First-principles data

Q: What does HSE06, corrected for spin-orbit coupling give for PbLi₂GeS₄ [I4̄2m, No. 121]?
A: The enthalpy of formation is -0.86 eV per atom.

Task: estimate the HSE06+D3 result for LaCsP₄O₁₂ [P2₁, No. 4].
Answer: enthalpy of formation -2.62 eV per atom

Task: estimate the MS2 result for inverse spinel Ga₂CoO₄ [Imma, No. 74].
Answer: enthalpy of formation -1.67 eV per atom

Q: What does HSE06+D3 give for LaAgSb2 [P4/nmm]?
A: The enthalpy of formation is -0.94 eV per atom.